Simulation summary

crystal & system & method & remark & E_CBM - E(0/2−) [eV] & E(0/2−) - E_VBM [eV] \\
\hline
O interstitial defect in amorphous InGaZnO4, cooling rate = 270 K/ps & at a site where it rests at charge 0 as a peroxide ion, with O bonded to In at 2.17 Å, In at 2.23 Å, In at 2.24 Å, and O bonded to Ga at 1.90 Å, In at 2.25 Å & DD-PBE0 & a learned potential made the glass; not checked against measurements, and a related check on crystals missed; one site in one model & 1.48 & 1.89 \\